DFT results

Within a mean-field microkinetic model on optB88-vdW//rev-vdW-DF2 (worse than guessing on published processes), thermal (plasma-free) ALD of Mo on Mo(111), MoCl5 + CH3OH chemistry (doses: 10 Pa for 2 s then 100 Pa for 10 s, with 5 s purges) (remark: this model missed its lab check; saturation is unsure, as dense layers rebuild the surface; no growth of Mo, with solid MoCl2 favoured; that may be false, as this functional puts deposition too far uphill) is found to have a net Mo GPC at 100 °C of 0.00 atoms/nm², a net Mo GPC at 200 °C of 0.00 atoms/nm² and a net Mo GPC at 300 °C of 0.00 atoms/nm². Within a mean-field microkinetic model on RPBE//rev-vdW-DF2 (worse than guessing on published processes), thermal ALD of Mo3Si on Si-terminated Mo3Si(110) from MoI4, then SiH4 (doses: 10 Pa for 2 s then 100 Pa for 10 s, with 5 s purges) (remark: this model missed its lab check; growth from the precursor alone may be false; some by-products' volatility is assumed; self-limited growth, off the film's composition) is found to have a net Mo GPC at 100 °C of 3.6 atoms/nm² and a net Si GPC at 100 °C of 7.3 atoms/nm². thermal ABC-type ALD of MoSi2 (A = MoF6, B = Si2Cl6, C = H2) on Si-terminated tetragonal MoSi2(112) (doses: 10 Pa for 2 s then 100 Pa for 10 s then 100 Pa for 10 s, with 5 s purges) was studied in a mean-field microkinetic model on RPBE//rev-vdW-DF2 (worse than guessing on published processes) (remark: this model missed its lab check; saturation is unsure, as dense layers rebuild the surface; no growth of MoSi2; that may be false, as this functional puts deposition too far uphill; not yet steady), where its net Mo GPC at 100 °C equals 0.00 atoms/nm², its net Si GPC at 100 °C equals 0.00 atoms/nm², its net Mo GPC at 200 °C equals 0.00 atoms/nm², its net Si GPC at 200 °C equals 0.00 atoms/nm², its net Mo GPC at 300 °C equals 0.00 atoms/nm² and its net Si GPC at 300 °C equals -0.020 atoms/nm².